Calculated properties

neutral loss of PH3 on electron ionization of gaseous Ru(CO)(PH3) (products: Ru(CO)⁺ + PH3 + 2 e⁻) by B2GP-PLYP-D3(BJ)//ωB97X-D3(BJ) (remark: not checked against measurements; a ground state's spin is unsure) → thermodynamic energy threshold E_thr at 0 K 9.06 eV
Al2O3(0001) (α phase, clean surface), ordered monolayer of the carboxylic acid C5H10O2 (R-COOH → RCOO* + H*, R = butyl, H* on a surface anion), coverage 3.41 molecules nm⁻², 2 per surface cell by rev-vdW-DF2 (remark: this kind of calculation missed its lab check; a surface atom has sunk, which raises the work function, and another form may be as low) → d_SAM (top uncoated-surface atom to top adsorbate atom, excl. H) 5.5 Å
electron-impact polar dissociation of CuS gas to S⁻ + Cu⁺ by CCSD(T)//ωB97X-D3(BJ) (remark: not checked against measurements) → thermodynamic energy threshold E_thr at 0 K 8.59 eV
the reactant complex of the gas-phase ligand exchange TaF5 + Zn(C2H5)2 → Ta(C2H5)F4 + Zn(C2H5)F, singlet by ωB97M-V//ωB97X-D3(BJ) (remark: not checked against measurements) → enthalpy at 298 K with respect to the infinitely separated reactants -28.2 kJ mol⁻¹
tetragonal PbZr0.5Ti0.5O3(001) film (space group P4mm) between two short-circuited MoO2-terminated SrMoO3(001) electrodes, 17 cation planes thick, ending in PbO, ordered alloy, cubic perovskite SrMoO3 strained to fit the film, abrupt single-domain model, planes counted from the interface that the polarization points away from by r2SCAN+rVV10 (remark: not checked against measurements) → out-of-plane polar off-centering of cations relative to anions in cation plane 13 0.43 Å, out-of-plane polar off-centering of cations relative to anions in cation plane 14 0.31 Å, out-of-plane polar off-centering of cations relative to anions in cation plane 15 0.39 Å, out-of-plane polar off-centering of cations relative to anions in cation plane 16 0.26 Å, out-of-plane polar off-centering of cations relative to anions in cation plane 17 0.35 Å
amorphous mixed oxide of indium, gallium and zinc in the atomic proportions 3:2:1, O atom (bonded to 2 In and 1 Zn; 2.91 Å from the defect) at interstitial H (charge -1; as H on metal; nearest metals In at 1.7 Å, Zn at 2.8 Å, In at 3.1 Å, Ga at 3.2 Å and Ga at 3.2 Å) by r2SCAN meta-GGA (remark: not checked against measurements; a learned potential made the glass; usually not the lowest form at this charge; without the cell's charged background, about 0.2 eV higher per unit of positive charge; with the core hole its sign may differ) → O 1s binding energy shift without final-state effects, relative to the O average in the defect-free film -0.62 eV, ΔEB(O 1s, initial state) with respect to the same site in the defect-free cell -0.03 eV
SiH2 adsorbed on Si-terminated NbSi2(10-12) by RPBE//rev-vdW-DF2 (remark: the same calculation in rev-vdW-DF2 missed its lab check) → formation energy relative to SiH4(g) and H2(g) -0.47 eV
ligand redistribution InF3(g) + SiH2Cl2(g) → InClF2(g) + SiH2ClF(g) by collision theory for hard spheres 5 Å across (remark: not checked against measurements; no saddle was found, and the real rate may be far lower) → log10 k∞ at 100 °C (upper limit, k∞ in cm³ molecule⁻¹ s⁻¹) -9.6, log10 k∞ at 200 °C (upper limit, k∞ in cm³ molecule⁻¹ s⁻¹) -9.5, log10 k∞ at 300 °C (upper limit, k∞ in cm³ molecule⁻¹ s⁻¹) -9.5, log10 k∞ at 400 °C (upper limit, k∞ in cm³ molecule⁻¹ s⁻¹) -9.4
Ta [P42/mnm], migration of the silicon interstitial by PBEsol on r2SCAN geometries (remark: the same calculation in r2SCAN missed its lab check) → maximum saddle-point energy along the path, referenced to the guest atom on a substitutional site 3.74 eV
SrNi5P3 [Cmcm], DFT-r2SCAN optimised structure, a0 < c0 < b0 by r2SCAN meta-GGA → ρ₀λ product along a (constant mean free path approximation) 15.0 ×10⁻¹⁶ Ω m², product of bulk resistivity and electron mean free path for current along b, with constant mean free path 29.3 ×10⁻¹⁶ Ω m², ρ₀λ product along c (constant mean free path approximation) 23.8 ×10⁻¹⁶ Ω m², ρλ product (constant mean free path, from the direction-averaged conductivity) 21.0 ×10⁻¹⁶ Ω m²
wurtzite GaN, Na_Ga center, overall spin moment 1 μB when the defect charge is -1, 0 μB when it is -2 by HISS (remark: such values missed their lab check) → Franck–Condon energy EFC in final charge state -1, from the ground-state geometry of initial charge state -2 0.68 eV, Huang–Rhys factor S for relaxation in charge state -1 from the geometry of charge state -2 16, effective vibrational energy ħΩ of the charge -1 state along the -1/-2 configuration coordinate 38 meV, Franck–Condon energy EFC in final charge state -2, from the ground-state geometry of initial charge state -1 0.75 eV, Huang–Rhys factor S for relaxation in charge state -2 from the geometry of charge state -1 16, effective vibrational energy ħΩ of the charge -2 state along the -1/-2 configuration coordinate 41 meV
tetragonal WSi2 by RPBE//rev-vdW-DF2 → enthalpy of formation at 298 K (harmonic approximation) -0.308 eV per atom